When a single gas-phase pair of neutral N and Zr atoms (lowest electronic state found, head-on collision, vs. center-of-mass energy) is calculated with scalar-relativistic ωB97M-V (remark: not checked against measurements), the distance of closest approach (at 1000 eV) is 0.4157 Å and the distance of closest approach (at 3000 eV) is 0.2682 Å.